Computed values

## bare wurtzite ZnO(10-10), ordered monolayer of the thiol C12H23F3S (R-SH → RS* + H*, R = 12,12,12-trifluorododecyl, H* on a surface anion), surface density 2.98 molecules per nm², 1 in each cell
BEEF-vdW on rev-vdW-DF2 geometries results
remark: this kind of calculation missed its lab check; such changes were mostly too negative
work function shift ΔΦ on coating (vacuum-level step, excluding band bending): -0.48 eV

## diamond(111) with each outermost C atom bearing one H, ordered monolayer of the alkene C14H28 (C-H* + R-CH=CH2 → C-CH2CH2R*, R = dodecyl), surface density 5.21 molecules per nm², 2 in each cell
r2SCAN+rVV10 on rev-vdW-DF2 geometries results
remark: this kind of calculation missed its lab check; such changes were mostly too negative
work function shift ΔΦ on coating (vacuum-level step, excluding band bending): -0.41 eV

## unmodified AlN (10-10) surface, ordered monolayer of the carboxylic acid C13H26O2 (R-COOH → RCOO* + H*, R = dodecyl, H* on a surface anion), surface density 2.59 molecules per nm², 2 in each cell
BEEF-vdW on rev-vdW-DF2 geometries results
remark: this kind of calculation missed its lab check; such changes were mostly too negative
work function shift ΔΦ on coating (vacuum-level step, excluding band bending): -1.41 eV

## bare α-Al₂O₃(0001) slab, ordered monolayer of the thiol C7H8S (R-SH → RS* + H*, R = benzyl, H* on a surface anion), surface density 5.11 molecules per nm², 2 in each cell
optB88-vdW on rev-vdW-DF2 geometries results
remark: this kind of calculation missed its lab check; such changes were mostly too negative
work function shift ΔΦ on coating (vacuum-level step, excluding band bending): 0.95 eV